Mg1 O24 Pt3 S6 [R3]; r2SCAN and HSE06; elastic stiffness constant C11: 91.5 GPa; elastic stiffness constant C12: 30.0 GPa; elastic stiffness constant C13: 36.3 GPa; elastic stiffness constant C33: 69.4 GPa; elastic stiffness constant C44: 38.7 GPa; elastic stiffness constant C14: -2.8 GPa